Simulation summary

DFT-r2SCAN predicts that intermetallic Ta₅Nb₅Mo₂ (C2/m, no. 12) has a total DOS at the Fermi energy calculated with SOC of 1.13 per eV per atom.

DFT-r2SCAN gives intermetallic Y₂Cu₃Au (Imm2, no. 44) a total DOS at the Fermi energy calculated with SOC of 0.50 per eV per atom.

DFT-r2SCAN predicts that lanthanum rhodium platinum germanide (La₂RhPt₇Ge) (Amm2, no. 38) has a total DOS at the Fermi energy calculated with SOC of 0.46 per eV per atom.

r²SCAN+rVV10 gives Mg4Bi3 (I-43d) a total DOS at the Fermi energy calculated with SOC of 0.43 per eV per atom.

DFT-r2SCAN predicts that InTaSe2 (P-6m2) has a total DOS at the Fermi energy calculated with SOC of 0.37 per eV per atom.

r²SCAN+rVV10 gives InHfS2 (P3m1) a total DOS at the Fermi energy calculated with SOC of 0.41 per eV per atom.

DFT-r2SCAN predicts that magnesium silver tin antimonide (Mg₂Ag₇Sn₂Sb) (Cmmm, no. 65) has a total DOS at the Fermi energy calculated with SOC of 0.32 per eV per atom.

DFT-r2SCAN gives LaTa2Ir2 (I4/mmm) a total DOS at the Fermi energy calculated with SOC of 0.65 per eV per atom and a cohesive energy per atom with spin-orbit coupling (SOC) of 7.03 eV per atom.

DFT-r2SCAN gives manganese palladium platinum phosphide (MnPd₄PtP) (P4/mmm, no. 123) a total DOS at the Fermi energy calculated with SOC of 0.28 per eV per atom.

DFT-r2SCAN predicts that WRhPd (Cmcm) has a total DOS at the Fermi energy calculated with SOC of 0.60 per eV per atom.

DFT-r2SCAN predicts that protactinium uranium arsenide (PaUAs₄) (P4mm, no. 99) has a total DOS at the Fermi energy calculated with SOC of 0.55 per eV per atom.

DFT-r2SCAN gives intermetallic Y₅Pt (C2/m, no. 12) a total DOS at the Fermi energy calculated with SOC of 0.74 per eV per atom and a cohesive energy per atom with spin-orbit coupling (SOC) of 4.66 eV per atom.

DFT-r2SCAN predicts that Hf6WBi2 (P-62m) has a total DOS at the Fermi energy calculated with SOC of 0.59 per eV per atom.

DFT-r2SCAN gives scandium niobium telluride (Sc₆NbTe₂) (P6̄2m, no. 189) a total DOS at the Fermi energy calculated with SOC of 0.85 per eV per atom.

r²SCAN+rVV10 predicts that barium cobalt antimonide (BaCoSb₂) (Cmcm, no. 63) has a total DOS at the Fermi energy calculated with SOC of 0.49 per eV per atom.

DFT-r2SCAN gives intermetallic MoCrRuPt (Pmmm, no. 47) a total DOS at the Fermi energy calculated with SOC of 0.72 per eV per atom.